Calculated properties

r2SCAN run on CoAg in P3m1, #156 finished: formation energy from the elements = 0.27 eV atom⁻¹
HSE06 run on ScAlV2O8 in I-4m2, #119 finished: formation energy from the elements = -2.74 eV atom⁻¹
SCAN run on Pb3CdSSe3 in Imm2, #44 (remark: doubtful: it includes the strain energy of another functional's geometry) finished: formation energy from the elements = -0.55 eV atom⁻¹
BEEF-vdW run on AgAuCu12Ga2 in Imm2, #44 (remark: doubtful: it includes the strain energy of another functional's geometry) finished: formation energy from the elements = 0.00 eV atom⁻¹
r²SCAN+rVV10 run on Ca4Fe4P4CN3 in I4mm, #107 finished: formation energy from the elements = -0.85 eV atom⁻¹
HSE06 run on Si2CGe in C2, #5 (remark: doubtful: it includes the strain energy of another functional's geometry) finished: formation energy from the elements = 0.18 eV atom⁻¹
AM05 run on Cs2WBr6 in Fm-3m, #225 finished: formation energy from the elements = -1.29 eV atom⁻¹ [observed: formation enthalpy -1132 kJ/mol (single crystal, 298 K)]
PBEsol run on Sc2Ir in Fd-3m finished: formation energy from the elements = -0.74 eV atom⁻¹